Calculated properties

- reaction Ru(CH3)Cp(CO)2* → Ru(cyclo[CCHCHCHCH])(CH3)(CO)2* + H* on Ru(0001) precovered with 7.5 NH per nm², supercell area of 1.59 nm²: RPBE//rev-vdW-DF2 (remark: the layer has a lower arrangement that the search missed; the reactant is unbound in this method, so this means little) activation energy from the adsorbed reactant 0.62 eV